Calculated properties

BeB2C2 (space group Pnnm, No. 58) | AM05 | formation energy 0.0 eV/atom
ordered CdS0.5Te0.5 (space group R3m, No. 160) | DSH | calculated smallest direct gap 1.190 eV
Al5Cu (space group P2/m, No. 10), on the lattice of AgAl5 | DFT-r2SCAN | calculated band gap 0.0 eV
In2MgSeSTe2 (space group P1, No. 1) | AM05 | electron effective mass 0.16 m_e